DFT results

Vacancy-mediated migration of Na in cubic TiN (space group Fm3̄m) (replacing titanium, with a titanium-site vacancy as its partner) was studied in optB86b-vdW on r2SCAN geometries (remark: the same calculation in r2SCAN missed its lab check), where its activation energy of diffusion at a fixed vacancy concentration equals 3.83 eV. Si migration by the vacancy mechanism in Ta2N (space group P-31m) (on Ta's site, paired with a vacancy of Ta) was studied in RPBE on r2SCAN geometries (remark: the same calculation in r2SCAN missed its lab check), where its activation energy of diffusion at a fixed vacancy concentration equals 2.31 eV. Within PBEsol on r2SCAN geometries, Co migration by the vacancy mechanism in RuAl (space group Pm-3m) (on Ru's site, paired with a vacancy of Ru) (remark: the same calculation in r2SCAN missed its lab check; an upper bound) is found to have an activation energy of diffusion at a fixed vacancy concentration of 2.34 eV. Within r²SCAN, vacancy-mediated migration of W in hexagonal VN (space group P6̄m2) (replacing vanadium, with a vanadium-site vacancy as its partner) (remark: this method missed its lab check) is found to have an activation energy of diffusion at a fixed vacancy concentration of 3.31 eV. Vacancy-mediated migration of Ga in tetragonal CuAl₂ (space group I4/mcm) (replacing aluminum, with an aluminum-site vacancy as its partner) was studied in optB86b-vdW on r2SCAN geometries (remark: the same calculation in r2SCAN missed its lab check; an upper bound), where its activation energy of diffusion at a fixed vacancy concentration equals 0.50 eV. Within optB86b-vdW on r2SCAN geometries, In migration by the vacancy mechanism in TiAl3 (space group I4/mmm) (on Al's site, paired with a vacancy of Al) (remark: the same calculation in r2SCAN missed its lab check; an upper bound) is found to have an activation energy of diffusion at a fixed vacancy concentration of 0.57 eV. Vacancy-mediated migration of Fe in orthorhombic NiSi (space group Pnma) (Ni-substitutional, in a pair with V_Ni, axes chosen so that c > a > b) was studied in optB86b-vdW on r2SCAN geometries (remark: the same calculation in r2SCAN missed its lab check; an upper bound), where its activation energy of diffusion at a fixed vacancy concentration equals 2.61 eV. Within r²SCAN, vacancy-mediated migration of Mn in cubic TaC (space group Fm3̄m) (replacing carbon, with a carbon-site vacancy as its partner) (remark: this method missed its lab check) is found to have an activation energy of diffusion at a fixed vacancy concentration of 1.99 eV. Vacancy-mediated migration of Ti in cubic HfN (space group Fm3̄m) (replacing hafnium, with a hafnium-site vacancy as its partner) was studied in r²SCAN (remark: this method missed its lab check), where its activation energy of diffusion at a fixed vacancy concentration equals 4.12 eV. Vacancy-mediated migration of Cu in hexagonal TaSi₂ (space group P6₂22) (replacing tantalum, with a tantalum-site vacancy as its partner) was studied in r²SCAN (remark: this method missed its lab check; an upper bound), where its activation energy of diffusion at a fixed vacancy concentration equals 5.29 eV. Within r²SCAN, vacancy-mediated migration of Au in tetragonal WSi₂ (space group I4/mmm) (replacing silicon, with a silicon-site vacancy as its partner) (remark: this method missed its lab check; may not be converged with the cell's size) is found to have an activation energy of diffusion at a fixed vacancy concentration of 0.96 eV. Within PBEsol on r2SCAN geometries, vacancy-mediated migration of Mn in cubic ZrN (space group Fm3̄m) (replacing nitrogen, with a nitrogen-site vacancy as its partner) (remark: the same calculation in r2SCAN missed its lab check) is found to have an activation energy of diffusion at a fixed vacancy concentration of 2.37 eV. Within r²SCAN, vacancy-mediated migration of Ru in cubic TiC (space group Fm3̄m) (replacing carbon, with a carbon-site vacancy as its partner) (remark: this method missed its lab check) is found to have an activation energy of diffusion at a fixed vacancy concentration of 1.91 eV. Within RPBE on r2SCAN geometries, vacancy-mediated migration of Cu in hexagonal ZrB₂ (space group P6/mmm) (replacing zirconium, with a zirconium-site vacancy as its partner) (remark: the same calculation in r2SCAN missed its lab check; may not be converged with the cell's size; an upper bound) is found to have an activation energy of diffusion at a fixed vacancy concentration of 4.14 eV. Ti migration by the vacancy mechanism in CoSi2 (space group Fm-3m) (on Co's site, paired with a vacancy of Co) was studied in optB86b-vdW on r2SCAN geometries (remark: the same calculation in r2SCAN missed its lab check; an upper bound), where its activation energy of diffusion at a fixed vacancy concentration equals 1.14 eV. Within RPBE on r2SCAN geometries, vacancy-mediated migration of Rh in cubic Al₃Sc (space group Pm3̄m) (replacing aluminum, with an aluminum-site vacancy as its partner) (remark: the same calculation in r2SCAN missed its lab check) is found to have an activation energy of diffusion at a fixed vacancy concentration of 1.57 eV.